Calculated properties

According to LAK on r2SCAN geometries, an O atom (bonded to 2 In and 1 Ga; 3.31 Å from the defect) at an O vacancy holding one H (charge -1; as H on metal; the missing O was bonded to 2 In and 1 Ga; nearest metals In at 1.9 Å, In at 1.9 Å, Ga at 1.9 Å, In at 3.3 Å and Ga at 3.5 Å) in In-Ga-O in the amorphous phase (In:Ga at. ratio 1:2) (remark: such values missed their lab check; a learned potential made the glass; metals trap two of the electrons, and in HSE06 such forms are almost never as stable as charge +1) has a ¹⁷O quadrupolar coupling constant C_Q of 5.52 MHz.
According to r²SCAN, the point defect Ni$_{Mo}$ in AlMo$_{3}$ in Pm$\bar{3}$n (rich limits from the elemental reference phases or the onset of spontaneous vacancy formation, neglecting secondary compound phases) (remark: not checked against measurements) has a defect formation energy of dissolved Ni, Mo-rich chemical potentials, bulk Ni reference of 1.25 eV and a defect formation energy of dissolved Ni, Al-rich chemical potentials, bulk Ni reference of 0.91 eV.
According to rev-vdW-DF2, the reaction Ru(acac)2(CO)2* → Ru(CH3C(O)CC(CH3)O)(acac)(CO)2* + H* on Al-terminated RuAl(100) (acac: acetylacetonate) (remark: this method missed its lab check; the barrier may be far too high, as the path may not begin at the reactant's lowest pose) has an activation energy (E$_{a}$) relative to the adsorbed reactant state of 1.28 eV.
At the DLPNO-CCSD(T)/CBS//B3LYP-D4 plus ωB97M-V/SMD solvation level, the aqueous cleavage of the Si-O bond of Si(OSiH3)(OH)2-OSiH3 (a cluster model of SiO2) by acid hydrolysis with H3O⁺ (no further explicit waters, etchant at 1 mol/L, associative path) (remark: this method missed its lab check; with so few waters the separated reactants lie too high, so the etchant seems too reactive) shows a reactant-complex free energy at 25 °C, referenced to the free reactants of 2.3 kJ mol⁻¹, a Gibbs free energy of the first transition state (Si-O bond formation) relative to the separated reactants at 25 °C of 78.4 kJ mol⁻¹, a free energy ΔG of the reaction intermediate referenced to infinitely separated reactants (adduct, 25 °C) of 57.0 kJ mol⁻¹, a ΔG(isolated reactants → transition state 2) for cleavage of the Si–O bond at 25 °C of 71.0 kJ mol⁻¹ and a Gibbs free energy change from the separated reactants to the product complex at 25 °C of 43.0 kJ mol⁻¹.
At the r2SCAN+rVV10 on r2SCAN geometries level, cleavage through a sheet of As on Ru sites in the (0001) plane of ruthenium metal in P6$_{3}$/mmc (arsenic sheet concentration 3.95/nm², equivalent to 1 in every 4 primitive planar cells, neutral supercell, split at an interlayer distance of 2.13 Å) (remark: the same calculation in r2SCAN missed its lab check; r2SCAN probably overstates the clean faces' magnetism) shows a relaxed ΔW$_{sep}$ per As atom (bulk-to-surface E$_{seg}$, negative if embrittling) of -2.03 eV and a relative change in relaxed work of separation with respect to the pure crystal of -19.7 %.
At the r2SCAN+rVV10 level, single V atom on free-standing ML 1H-MoTe$_{2}$ with one empty Te column (adsorbed state, relaxed) (remark: this method missed its lab check) shows an absolute out-of-plane displacement from the sheet mid-plane of 1.52 Å.
According to r2SCAN-D4//ωB97X-D3(BJ), the gas-phase oxidative addition of Si$_{2}$H$_{6}$ to MoI$_{4}$ to form Mo(SiH$_{3}$)$_{2}$I$_{4}$ (remark: the same calculation in ωB97M-V missed its lab check on transition metals' reaction enthalpies; a species has a lower, rearranged form) has a molar reaction enthalpy Δ$_{r}$H at T = 298 K of 123.0 kJ mol⁻¹.
At the r2SCAN+rVV10 level, a suspended 6-cation-layer-thick TiO$_{2}$ membrane cut parallel to the (101) plane of anatase (I41/amd) (1 Al_Ti and 1 H_i in a bare 2×1 cell of 39 Å², dopants in the first subsurface cation layer) (remark: not checked against measurements; the k-mesh can miss a band edge) shows an ionization energy (IE) on the side nearer the dopant atoms of 7.57 eV, an E$_{vac}$ − E$_{VBM}$ at the far surface of 7.69 eV, a χ (dopant-side surface) of 4.91 eV, a depth of the conduction band minimum below the vacuum level of the far face of 5.04 eV and a theoretical E$_{gap}$ (counting any surface states) of 2.65 eV.
At the CCSD(T)//ωB97X-D3(BJ) level, the gas-phase dissociative ionization e⁻ + AlCl2(NEt2) → AlCl2⁺ + NEt2 + 2 e⁻ (remark: not checked against measurements) shows a thermodynamic energy threshold E$_{thr}$ at 0 K of 11.87 eV.
According to PBEsol on HSE06 geometries, the point defect Hg$_{Ga}$ in α-gallium(III) nitride (charge 0, spin 1/2, about Cs symmetry, nucleus: Ga with 4 N at 1.92 to 1.95 Å, 4.79 Å from the atom with the most spin, mean of 2 alike) (remark: the isotropic part lacks core polarization) has an isotropic hf interaction constant a of ⁶⁹Ga of -8.58 MHz and an axial hyperfine coupling constant b of ⁶⁹Ga (with A∥ = a + 2b) of 0.82 MHz.
At the LAK on r2SCAN geometries level, BAs (F-43m) with Te on 6.25% of the As sites (2.3×10²¹ cm⁻³) (periodic array of neutral dopants, at the undoped r2SCAN lattice, no spin-orbit coupling) (remark: not checked against measurements) shows an E$_{F}$ relative to the CB edge (undoped host, equal number of excess electrons, jellium countercharge) of 0.437 eV.
According to r2SCAN on r2SCAN+rVV10 geometries, a C atom (bonded to 2 H and 2 C) of intact adsorbed Si(nPr)Cl3 on hydroxylated anatase TiO$_{2}$(001) surface (4.7 terminal OH/nm²) (adsorbate coverage of 0.78 per nm²) (remark: the real surface's full reconstruction is left out) has a Q$_{Bader}$ of C (ground state) of 0.10 e, a QTAIM charge of C in the presence of the core hole, including the hole's charge of -1.05 e and a Bader electrons gained by the adsorbate upon core-hole creation (overestimates the charge transfer) of 0.11.
According to a collision-limit estimate on ωB97M-V//PBE0-D3(BJ), the gas-phase reaction SnH3Ph → SnH3 + Ph (remark: not checked against measurements) has a log10 k$_{∞}$ (s⁻¹), upper bound, 200 °C of -17.5, a log10 k$_{∞}$ (s⁻¹), upper bound, 300 °C of -11.3 and a log10 k$_{∞}$ (s⁻¹), upper bound, 400 °C of -6.9.
At the HSE level, Ti$_{Si}$–Be$_{Si}$ in 4H-silicon carbide (4H polytype, charge 0, spin 1, on the hexagonal site of Si and the quasi-cubic site of Si, about Cs symmetry, nucleus: Si with 4 C at 1.87 to 1.90 Å, 1.87 Å from the atom with the most spin, mean of 2 alike) shows a spin-up minus spin-down electron count in the atom's Voronoi cell of 0.008 electrons, a s-orbital spin population in the atom's PAW sphere of -0.003 electrons and a d contribution to the site's PAW-sphere spin magnetisation of 0.009 electrons.
According to GGA-PBEsol, the band of the Si-O stretch of OH bonded to Si (mixed with the antisymmetric Si-O stretch of O bonded to two Si; the lower in wavenumber of 2 such; one mode per cell) at the reacting site after the step O-H* + O-Si(nPr)Cl2* → (O)2Si(nPr)Cl* + HCl (earlier: Si(nPr)Cl3 binds at O-H and loses Cl as HCl) on amorphous SiO$_{2}$ surface carrying 4.1 × 10¹⁴ OH/cm² (1.5 nm² per periodic cell) (remark: such values missed their lab check in r2SCAN+rVV10; one small patch, and a learned potential made the glass; the product may have lower forms) has a wave number (harmonic) of 964 cm^-1.
According to r²SCAN, an O atom (bonded to 3 In; 3.19 Å from the defect) at interstitial H (charge -1; as H on metal; nearest metals In at 1.7 Å, In at 3.1 Å, In at 3.1 Å, In at 3.2 Å and In at 3.5 Å) in amorphous In2O3 (remark: not checked against measurements; a learned potential made the glass; usually not the lowest form at this charge; includes a lasting rearrangement of the glass; without the cell's charged background, about 0.2 eV higher per unit of positive charge; with the core hole its sign may differ) has an initial-state O 1s core-level binding energy shift relative to the O average in the defect-free film of -0.27 eV and an initial-state O 1s core-level binding energy shift relative to the same atom in the defect-free structure of -0.03 eV.
According to B3LYP-D4/C-PCM, the first transition state in the aqueous oxidation of the Si-C bond of Si(OH)2F-CH2SiH3 (a cluster model of SiC or SiCO) by peracetic acid (3 further explicit waters, etchant at 1 mol/L, multistep oxidation; at this point: Si-O forms and H transfer) has a Si(central)–C(leaving) bond length of 1.859 Å, an absolute value of the imaginary frequency of 417 cm^-1, a length of the partially formed Si-O bond of 2.133 Å and an attack angle relative to the bond to the leaving group of 83 deg.
According to r2SCAN+rVV10//rev-vdW-DF2, the reaction Co(iPr-dad)2(g) + SiH4(g) → CoSi(s) + iPr-dad(g) + CH3CH(CH3)NCCHNC(CH3)CH3(g) + 3 H2(g) (iPr-dad: 1,4-diisopropyl-1,4-diazabutadiene) (remark: this method missed its lab check, putting depositions too far uphill) has an electronic energy change of the reaction, ΔE of 1.44 eV, a Gibbs free energy of reaction at 200 °C and 1 bar partial pressure of each gas of -1.06 eV, a Gibbs free energy of reaction at 300 °C and 1 bar partial pressure of each gas of -1.51 eV and a Gibbs free energy of reaction at 400 °C and 1 bar partial pressure of each gas of -1.96 eV.
At the TASK level, an O vacancy near the interface of GeO2 on Ge(111) (0.6 Å into the amorphous GeO2 from interface 1, at a site bonded to 2 Ge) (remark: one site in one model; not converged with the cell's size; the same calculation in HSE06 missed its lab check) shows a U_eff (q = +1) of -0.94 eV.
According to GGA-PBEsol, the polar Pca2₁ phase of HfO$_{2}$ with 12.5 cat.% Sc and compensating vacancies on 3.12% of O sites (film orientation (111), biaxial strain -2%, one Hf$_{28}$Sc$_{4}$O$_{62}$ SQS, switching path: uniform, polar ↔ spacer layer swap) (remark: the same calculation in r2SCAN+rVV10 missed its lab check; real films switch at far lower fields) has a forward-switching intrinsic E$_{c}$, from the steepest gradient of the energy–polarization path of 11.0 MV/cm and a homogeneous-switching coercive field from the path's steepest slope, backward of 6.9 MV/cm.
At the RPBE//rev-vdW-DF2 level, Al(N(CH3)2)3 adsorbed on Al/Ni-terminated NiAl(110) precovered with 8.5 CO per nm² (slab cell with a surface area of 1.64 nm²) (remark: the same calculation in rev-vdW-DF2 missed its lab check on clean surfaces; it binds differently on the clean surface) shows a ΔE$_{ads}$ relative to the clean surface (positive = weaker adsorption) of 1.16 eV.
At the r²SCAN level, an O atom (bonded to 2 Ga and 1 Zn; 2.57 Å from the defect) at interstitial H (charge -1; as H on metal; nearest metals Ga at 1.7 Å, Zn at 1.8 Å, Ga at 2.7 Å, Ga at 3.1 Å and In at 3.2 Å) in a-In–Ga–Zn–O with cation ratio In:Ga:Zn = 2:3:1 (remark: such values missed their lab check; a learned potential made the glass; usually not the lowest form at this charge) shows a ¹⁷O quadrupolar coupling constant C_Q of 5.66 MHz and a η (EFG) of 0.33.
According to r²SCAN, C$_{N}$–C$_{N}$ in wurtzite aluminum nitride (lowest formation energy configuration for each q) (remark: the spin is unsure; not checked against measurements) has a minimum eigenvalue of the elastic dipole tensor P(q = +2), electron chemical potential at the VBM (positive for a defect that expands the host) of 7.9 eV, an intermediate principal value of the elastic dipole tensor (positive = expansive) for charge state +2, Fermi level at the VBM of 12.8 eV and a highest principal component of the elastic dipole tensor, P$_{max}$ (charge state +2, Fermi level at the valence band maximum, positive for expansion of the host) of 24.1 eV.
At the r²SCAN level, a Ga atom (bonded to 4 O; 2.53 Å from the defect) at an O vacancy with one H 4.4 Å away (charge -1; as H on metal; the missing O was bonded to 3 In; the metals nearest to the vacant site are In at 1.5 Å, In at 2.2 Å, Ga at 2.5 Å, In at 2.7 Å and In at 3.5 Å) in a-In–Ga–Zn–O with cation ratio In:Ga:Zn = 3:1:2 (remark: not checked against measurements; a learned potential made the glass; it may ionize in a larger cell; metals trap two of the electrons, and in HSE06 such forms are almost never as stable as charge +1; includes a lasting rearrangement of the glass; without the cell's charged background, about 0.2 eV higher per unit of positive charge; with the core hole its sign may differ) shows an initial-state Ga 1s core-level binding energy shift relative to the Ga average in the defect-free film of 0.44 eV and an initial-state Ga 1s core-level binding energy shift relative to the same atom in the defect-free structure of 0.49 eV.
At the rev-vdW-DF2 level, AlH(CH$_{3}$)$_{2}$* → AlH(CH$_{3}$)* + CH$_{3}$* on Ta-precovered, Al-terminated Al$_{3}$Ta(110) (17.9 Ta/nm²) (slab cell with a surface area of 1.4 nm²) (remark: this method puts whole depositions too far uphill; it may split as it lands; an adsorbed state may be short-lived) shows a ΔE of reaction with adsorbates at infinite separation of -0.60 eV.
According to RPBE on r2SCAN geometries, the point defect Mn$_{Ti}$ in AlTi$_{2}$N in P6$_{3}$/mmc has a magnetic moment on the Mn atom of 2.75 Bohr magnetons.
According to PBEsol on HSE06 geometries, V$_{O}$–Sr$_{Hf}$ in ordered Hf$_{0.5}$Zr$_{0.5}$O$_{2}$ in Pc (polar orthorhombic phase, Hf and Zr in alternate (001) planes, charge -1, spin 1/2, on the O site with 2 Hf and 1 Zr at a mean 2.11 Å, about C1 symmetry, nucleus: Zr with 6 O at 2.03 to 2.24 Å, with the most spin) has a ⁹¹Zr quadrupole coupling constant C$_{Q}$ of -51.9 MHz and a spin-up minus spin-down electron count in the atom's Voronoi cell of 0.298 electrons.
According to BEEF-vdW on rescaled rev-vdW-DF2 geometries, Mg substituting for one Rh atom in the outermost plane of stepped Rh(211) (remark: the same calculation in rev-vdW-DF2 missed its lab check on pure metals) has a Mg-for-Rh substitution energy vs. solid magnesium and rhodium of -1.64 eV and a segregation energy relative to the equivalent site 4.5 Å below the surface (negative if this site is favored) of -0.96 eV.
According to ωB97M-V/C-PCM//B3LYP-D4, OH⁻ attack on a Si(GeH$_{3}$)(OH)F-GeH$_{3}$ cluster representing SiGe with Si–Ge bond rupture in aqueous medium (plus 3 explicit H2O, etchant conc. 1 M, proceeding associatively) (remark: this method missed its lab check) has a reactant-complex free energy at 25 °C, referenced to the free reactants of -29.6 kJ mol⁻¹, a G(TS1) − ΣG(isolated reactants) at 25 °C (Si–O bond formation and 2 H transfers) of 11.5 kJ mol⁻¹, a free energy of intermediate 1 (adduct) at 25 °C with respect to the separated reactants of -33.4 kJ mol⁻¹, a ΔG(isolated reactants → transition state 2) for cleavage of the Si–Ge bond at 25 °C of -33.6 kJ mol⁻¹, a ΔG of the second intermediate vs. separated reactants (bond broken, new group bound to the center, 25 °C) of -58.0 kJ mol⁻¹ and a ΔG(TS3, H transfer) vs. separated reactants at 25 °C of -50.3 kJ mol⁻¹.
According to PBEsol on r2SCAN geometries, vacancy-assisted vanadium migration in dinickel silicide in Pnma (at a Ni lattice site with a paired Ni vacancy, cell axes ordered b < a < c) (remark: not checked against measurements) has an impurity–vacancy binding energy (positive if attractive) of 0.17 eV.
At the r2SCAN on HSE06 geometries level, Mg$_{Al}$–Hf$_{Al}$ in sapphire (aluminum oxide) (charge -1, spin 1/2, about C3 symmetry, nucleus: O with 2 Al at 1.82 Å, 1 Mg at 2.13 Å and 1 Hf at 2.14 Å, 2.14 Å from the atom with the most spin, mean of 3 alike) shows a ¹⁷O nuclear quadrupole coupling e²Qq/h of -2.77 MHz and a spin-up minus spin-down electron count in the atom's Voronoi cell of 0.029 electrons.
At the HSE level, H$_{i}$–Ba$_{Hf}$ in monoclinic hafnia (charge 0, spin 1/2, about C1 symmetry, nucleus: H with 1 O at 0.97 Å, 1 Hf at 2.37 Å and 1 Ba at 2.95 Å, part of the defect, 5.6 Å from the atom with the most spin) (remark: this charge is never the stable one) shows a ¹H HFC A$_{xx}$ (principal value of smallest magnitude) of -0.62 MHz, an intermediate-magnitude principal value of the ¹H hyperfine tensor of -0.79 MHz and a ¹H A-tensor principal component of greatest magnitude of 1.45 MHz.